1. reaction Si<sub>2</sub>Cl<sub>6</sub>* → SiCl<sub>2</sub>SiCl<sub>3</sub>* + Cl* on Ni/Si-terminated NiSi(111) with 1.9 dmap (1-dimethylamino-2-propoxide) per nm² preadsorbed, 1.54 nm² cell, dmap: 1-dimethylamino-2-propoxide: r2SCAN+rVV10//rev-vdW-DF2 (remark: the same calculation in rev-vdW-DF2 missed its lab check on clean surfaces' barriers; the layer has a lower arrangement that the search missed; the saddle is mainly another motion than the bond's breaking) forward activation barrier from the adsorbed reactant 0.53 eV, TS energy vs. gas-phase reactant -0.05 eV